Simulation summary

Within DFT (r2SCAN), Cs2Sn2Te3 [I213] is found to have an energy of formation of -0.69 eV per atom.
Within DFT (r2SCAN), Na₃GdO₃ [Pm3̄m] (remark: the magnetic order is undecided) is found to have a net moment of 1.00 μB per atom.